Computed values

With r2SCAN meta-GGA, we obtain for Au on the Ni site (site 1 of 2) in RuPtNi2Al4 (P4/mmm) (1 out of 8) an energy of substitution of 1.2 eV.